- monoclinic Li2ZnSiO4 (Pc), gap: G0W0, wavelength: 589, thickness: 500: G₀W₀@r2SCAN theoretical G0W0 band gap to which the spectrum is shifted 7.28 eV